When a single Cu adatom on Co(0001) with Ir in a quarter of its top layer is calculated with r²SCAN+rVV10 (remark: not checked against measurements; the added element's arrangement is assumed), the lowest hopping diffusion barrier is 0.111 eV.
When a single Ti adatom on Mo(110) is calculated with DFT-PBEsol (remark: the same calculation in r2SCAN+rVV10 missed its lab check on barriers), the lowest hopping diffusion barrier is 0.314 eV.
When a single Mn adatom on Ru(0001) is calculated with r²SCAN+rVV10 (remark: this method missed its lab check on barriers), the lowest hopping diffusion barrier is 0.154 eV.
We ran r²SCAN+rVV10 on a single Ru adatom on Cu(111) with Si in a quarter of its top layer (remark: not checked against measurements; a lower route may have been missed; functionals disagree on its spin; the added element's arrangement is assumed) and found that its lowest hopping diffusion barrier is 0.961 eV and its activation energy for adatom exchange with a surface atom is 0.944 eV.